{"compound": "isolated Co adatom on Cu(111) with 25% Mo in the top layer", "method": "GGA-PBEsol", "remark": "functionals disagree on its spin; the added element's arrangement is assumed", "distance to the nearest Mo atom (at its lowest site) [Å]": 2.10, "height above the clean surface's outermost atom (at its lowest site) [Å]": 1.61, "Bader charge (at its lowest site) [e]": -0.02, "magnitude of its Hirshfeld spin moment (at its lowest site) [μB]": 0.97}
{"compound": "lone Ni ad-atom on Mo(211)", "method": "r2SCAN+rVV10", "remark": "the slab's magnetism may be an artefact", "distance to the nearest Mo atom (at the easiest hop's saddle) [Å]": 2.35, "height above the clean surface's outermost atom (at the easiest hop's saddle) [Å]": 1.14, "Bader charge (at the easiest hop's saddle) [e]": -0.39, "magnitude of its Hirshfeld spin moment (at the easiest hop's saddle) [μB]": 0.02}